Calculated properties

According to r²SCAN, Zr$_{6}$RuO [P$\bar{1}$, triclinic] has a real permittivity ε′ at 633 nm of 3.5 and an absorptive part ε$_{2}$ of the complex permittivity for 633 nm light of 25.